First-principles data

formula & symmetry & functional & result \\
\hline
C7H8CuIN2O & P-1 & r2SCAN+rVV10 & elastic tensor component C44 6.6 GPa; elastic tensor component C55 4.9 GPa; elastic tensor component C66 8.2 GPa; elastic tensor component C14 1.6 GPa; elastic tensor component C15 -1.9 GPa; elastic tensor component C16 -3.7 GPa \\
La2Rh4GaP3 & P-4m2 & r2SCAN & elastic tensor component C11 208 GPa; elastic tensor component C12 124 GPa; elastic tensor component C13 132 GPa; elastic tensor component C33 227 GPa; elastic tensor component C44 77.9 GPa; elastic tensor component C66 41.6 GPa \\
hexagonal AlMgS7Y3 & P6_3 & r2SCAN & elastic tensor component C11 111 GPa; elastic tensor component C12 30.9 GPa; elastic tensor component C13 40.1 GPa; elastic tensor component C33 109 GPa; elastic tensor component C44 42.9 GPa \\
tetragonal RhRu4Sc5 & P4/mmm & r2SCAN & elastic tensor component C11 270 GPa; elastic tensor component C12 93.6 GPa; elastic tensor component C13 92.3 GPa; elastic tensor component C33 269 GPa; elastic tensor component C44 46.3 GPa; elastic tensor component C66 46.1 GPa \\
triclinic CrMn2Se4 & P-1 & r2SCAN & elastic tensor component C11 91.7 GPa; elastic tensor component C12 35.6 GPa; elastic tensor component C13 39.5 GPa; elastic tensor component C22 108 GPa; elastic tensor component C23 44.9 GPa; elastic tensor component C33 104 GPa \\
tetragonal Ge2MnTiY & I-4m2 & r2SCAN & elastic tensor component C11 134 GPa; elastic tensor component C12 62.3 GPa; elastic tensor component C13 58.7 GPa; elastic tensor component C33 180 GPa; elastic tensor component C44 65.0 GPa; elastic tensor component C66 57.0 GPa \\
V5RhGa2 & P-4m2 & r2SCAN & elastic tensor component C11 354 GPa; elastic tensor component C12 121 GPa; elastic tensor component C13 110 GPa; elastic tensor component C33 403 GPa; elastic tensor component C44 85.0 GPa; elastic tensor component C66 94.3 GPa \\
Sc2MgPt4Ga & R-3m & r2SCAN & elastic tensor component C11 199 GPa; elastic tensor component C12 140 GPa; elastic tensor component C13 114 GPa; elastic tensor component C33 240 GPa; elastic tensor component C44 14.1 GPa; elastic tensor component C14 -20.4 GPa \\
orthorhombic Al4AuIrSr2 & Amm2 & r2SCAN & elastic tensor component C11 117 GPa; elastic tensor component C12 51.8 GPa; elastic tensor component C13 31.7 GPa; elastic tensor component C22 151 GPa; elastic tensor component C23 24.7 GPa; elastic tensor component C33 84.0 GPa \\
Tl3TaS4 & I-43m & r2SCAN+rVV10 & elastic tensor component C11 58.3 GPa; elastic tensor component C12 12.4 GPa; elastic tensor component C44 2.2 GPa \\
monoclinic Pd4Pt3V2 & C2/m & r2SCAN & elastic tensor component C46 7.1 GPa \\
MnTi2O5 & C2/c & r2SCAN+U & elastic tensor component C44 71.1 GPa; elastic tensor component C55 75.8 GPa; elastic tensor component C66 72.7 GPa; elastic tensor component C15 4.9 GPa; elastic tensor component C25 16.0 GPa; elastic tensor component C35 -13.3 GPa \\
monoclinic Ca2FeNb2O8 & C2/c & r2SCAN+U & elastic tensor component C44 56.1 GPa; elastic tensor component C55 47.6 GPa; elastic tensor component C66 33.6 GPa; elastic tensor component C15 22.1 GPa; elastic tensor component C25 -0.6 GPa; elastic tensor component C35 24.4 GPa \\
monoclinic GaLi4O6Pt & C2 & r2SCAN & elastic tensor component C46 -14.4 GPa \\
orthorhombic BGeZr3 & Cmcm & r2SCAN & elastic tensor component C44 87.3 GPa; elastic tensor component C55 99.7 GPa; elastic tensor component C66 104 GPa \\
monoclinic GeSi3Zr4 & Pm & r2SCAN & elastic tensor component C44 141 GPa; elastic tensor component C55 94.6 GPa; elastic tensor component C66 75.2 GPa; elastic tensor component C15 -0.4 GPa; elastic tensor component C25 1.6 GPa; elastic tensor component C35 2.3 GPa \\
monoclinic As2BaP & C2/m & r2SCAN+rVV10 & elastic tensor component C11 73.4 GPa; elastic tensor component C12 30.4 GPa; elastic tensor component C13 25.3 GPa; elastic tensor component C22 77.3 GPa; elastic tensor component C23 32.0 GPa; elastic tensor component C33 76.2 GPa \\
monoclinic La4P2STe & P2/m & r2SCAN+rVV10 & elastic tensor component C11 128 GPa; elastic tensor component C12 39.6 GPa; elastic tensor component C13 56.5 GPa; elastic tensor component C22 128 GPa; elastic tensor component C23 55.8 GPa; elastic tensor component C33 108 GPa \\
orthorhombic Al3HfPdRh2Zr2 & Amm2 & r2SCAN & elastic tensor component C44 67.4 GPa; elastic tensor component C55 85.8 GPa; elastic tensor component C66 90.5 GPa \\
LaAlO3 & P-1 & r2SCAN & elastic tensor component C24 16.0 GPa; elastic tensor component C25 8.3 GPa; elastic tensor component C26 -7.8 GPa; elastic tensor component C34 4.6 GPa; elastic tensor component C35 19.2 GPa; elastic tensor component C36 6.2 GPa \\
triclinic C10H20CaN2O8S2 & P-1 & r2SCAN+rVV10 & elastic tensor component C45 13.0 GPa; elastic tensor component C46 1.1 GPa; elastic tensor component C56 0.2 GPa \\
rhombohedral CuIrLaZn & R3m & r2SCAN & elastic tensor component C11 148 GPa; elastic tensor component C12 71.5 GPa; elastic tensor component C13 65.4 GPa; elastic tensor component C33 125 GPa; elastic tensor component C44 22.9 GPa; elastic tensor component C14 -1.6 GPa \\
tetragonal CuNb2Pt & P4/mmm & r2SCAN & elastic tensor component C11 250 GPa; elastic tensor component C12 201 GPa; elastic tensor component C13 160 GPa; elastic tensor component C33 331 GPa; elastic tensor component C44 122 GPa; elastic tensor component C66 93.6 GPa \\
KBaTaS4 & P21/m & r2SCAN+rVV10 & elastic tensor component C46 -1.6 GPa \\